Computed values

Compound, Symmetry, System, Method, Remark, Relaxation volume [Å³], Change in the total moment from the defect [μB], Slope of the formation energy with tensile biaxial strain in the (001) plane [meV/%], Slope of the formation energy with tensile strain under uniaxial stress along [100] [meV/%]
fluorite-type CoSi2, Fm-3m, Co on Si's site, DFT (r2SCAN), not checked against measurements, 0.3, 2.5, -3, -1